At the r2SCAN+U and HSE06 level, FeVP₄O₁₄ [P1] shows a largest shear thickness coupling k2 of 1.3 %, a largest clamped film e31f of 0.41 C/m² and a largest harvesting figure of 1.2 GPa. At the r2SCAN+U and HSE06 level, manganese vanadium oxide (MnV₅O₁₂) [C2] shows a largest shear thickness coupling k2 of 1.3 %, a largest clamped film e31f of 0.15 C/m² and a largest harvesting figure of 0.22 GPa. According to r2SCAN, GaAgGeO₄ [I-4] has a largest shear thickness coupling k2 of 6.7 %, a largest clamped film e31f of 0.46 C/m² and a largest harvesting figure of 3.2 GPa. According to r2SCAN+U and PBEsol+U, FeCaTeO₆ [P312] has a largest shear thickness coupling k2 of 3.1 %, a largest clamped film e31f of 0.74 C/m² and a largest harvesting figure of 3.7 GPa. At the PBEsol+U level, platinum chromium tantalum oxide (PtCrTaO₆) [P4₂nm] shows a largest shear thickness coupling k2 of 0.1 %, a largest clamped film e31f of 0.09 C/m² and a largest harvesting figure of 0.1 GPa. According to r2SCAN, lithium orthoniobate [I-43m] has a largest shear thickness coupling k2 of 0.0 %, a largest clamped film e31f of 0.05 C/m² and a largest harvesting figure of 0 GPa. At the r2SCAN level, chalcopyrite AlGaAs₂ shows a largest shear thickness coupling k2 of 0.4 %, a largest clamped film e31f of 0.15 C/m² and a largest harvesting figure of 0.2 GPa. At the r2SCAN level, CdCu₂SiSe₂S₂ [Fmm2] shows a largest shear thickness coupling k2 of 2.2 %, a largest clamped film e31f of 0.27 C/m² and a largest harvesting figure of 0.8 GPa. At the r2SCAN level, SnMg₂GeN₄ [Pmn2₁] shows a largest shear thickness coupling k2 of 8.4 %, a largest clamped film e31f of 1.09 C/m² and a largest harvesting figure of 12.5 GPa. According to r2SCAN+rVV10 and r2SCAN, SnGa₄Sb₂Te [I-42m] has a largest shear thickness coupling k2 of 1.5 %, a largest clamped film e31f of 0.30 C/m² and a largest harvesting figure of 0.6 GPa. According to r2SCAN, La4Cu4O4Se3S [P4mm] has a largest shear thickness coupling k2 of 0.1 %, a largest clamped film e31f of 0.06 C/m² and a largest harvesting figure of 0.02 GPa. At the r2SCAN+rVV10 and r2SCAN level, silver cadmium indium sulfide (AgCd₂InS₄) [I-42m] shows a largest shear thickness coupling k2 of 6.6 %, a largest clamped film e31f of 0.41 C/m² and a largest harvesting figure of 2.0 GPa. At the r2SCAN+rVV10 and r2SCAN level, ZnBeTe2 [R3m] shows a largest shear thickness coupling k2 of 0.6 %, a largest clamped film e31f of 0.13 C/m² and a largest harvesting figure of 0.22 GPa. At the r2SCAN+rVV10 and r2SCAN level, TaCu₃Te₃S [R3m] shows a largest shear thickness coupling k2 of 0.7 %, a largest clamped film e31f of 0.15 C/m² and a largest harvesting figure of 0.3 GPa. At the r2SCAN+U and HSE06 level, LuFe2O4 [Pm] shows a largest shear thickness coupling k2 of 16.2 %, a largest clamped film e31f of 3.19 C/m² and a largest harvesting figure of 24.5 GPa. At the r2SCAN level, wurtzite GeSi [P63mc] shows a largest shear thickness coupling k2 of 0.0 %, a largest clamped film e31f of 0.02 C/m² and a largest harvesting figure of 0 GPa. At the PBEsol+U level, titanium tantalum oxide (TiTaO₄) [I4₁md] shows a largest shear thickness coupling k2 of 0.2 %, a largest clamped film e31f of 0.26 C/m² and a largest harvesting figure of 0.2 GPa. According to r2SCAN, TiRuIrAl [F-43m] has a largest shear thickness coupling k2 of 0.3 %, a largest clamped film e31f of 0.52 C/m² and a largest harvesting figure of 0.62 GPa. According to r2SCAN+rVV10 and r2SCAN, MgHg2S3 [Cmc21] has a largest shear thickness coupling k2 of 8.2 %, a largest clamped film e31f of 0.71 C/m² and a largest harvesting figure of 3.9 GPa. According to r2SCAN, InCuGeS₄ [I-4] has a largest shear thickness coupling k2 of 2.5 %, a largest clamped film e31f of 0.34 C/m² and a largest harvesting figure of 1.3 GPa. According to r2SCAN, sulvanite Cu3NbS4 [P-43m] has a largest shear thickness coupling k2 of 0.9 %, a largest clamped film e31f of 0.13 C/m² and a largest harvesting figure of 0.3 GPa. At the PBEsol+U level, EuHgSnS4 [Ama2] shows a largest shear thickness coupling k2 of 1.4 %, a largest clamped film e31f of 0.34 C/m² and a largest harvesting figure of 0.92 GPa. According to r2SCAN, Al2TiO5 [Cmc21] has a largest shear thickness coupling k2 of 0.7 %, a largest clamped film e31f of 0.80 C/m² and a largest harvesting figure of 4.0 GPa. According to PBEsol+U, PdFeTeO₆ [P4₂nm] has a largest shear thickness coupling k2 of 1.5 %, a largest clamped film e31f of 0.65 C/m² and a largest harvesting figure of 2.3 GPa. At the r2SCAN level, silver aluminum sulfide (AgAl₅S₈) [F-43m] shows a largest shear thickness coupling k2 of 0.8 %, a largest clamped film e31f of 0.20 C/m² and a largest harvesting figure of 0.43 GPa. According to r2SCAN, beryllium cadmium tin phosphide (BeCdSn₂P₄) [I-4] has a largest shear thickness coupling k2 of 0.0 %, a largest clamped film e31f of 0.03 C/m² and a largest harvesting figure of 0 GPa. According to r2SCAN+rVV10 and r2SCAN, zinc indium sulfide (Zn₂In₂S₅) [R3m] has a largest shear thickness coupling k2 of 3.5 %, a largest clamped film e31f of 0.26 C/m² and a largest harvesting figure of 0.5 GPa. According to r2SCAN, calcium tin oxide (Ca₂Sn₃O₈) [P6₃mc] has a largest shear thickness coupling k2 of 3.8 %, a largest clamped film e31f of 0.65 C/m² and a largest harvesting figure of 6.0 GPa. According to r2SCAN, Ga₂Ag₂TeS₃ [C2] has a largest shear thickness coupling k2 of 3.6 %, a largest clamped film e31f of 0.35 C/m² and a largest harvesting figure of 1.3 GPa. At the r2SCAN+rVV10 and r2SCAN level, Cd₅Te₄S [R3m] shows a largest shear thickness coupling k2 of 0.7 %, a largest clamped film e31f of 0.13 C/m² and a largest harvesting figure of 0.2 GPa. According to r2SCAN, strontium magnesium molybdenum nitride (SrMg₂MoN₄) [Pmn2₁] has a largest shear thickness coupling k2 of 9.4 %, a largest clamped film e31f of 0.92 C/m² and a largest harvesting figure of 8.6 GPa. According to r2SCAN+rVV10 and r2SCAN, BaTeS₃ [Pna2₁] has a largest shear thickness coupling k2 of 3.4 %, a largest clamped film e31f of 0.22 C/m² and a largest harvesting figure of 0.42 GPa.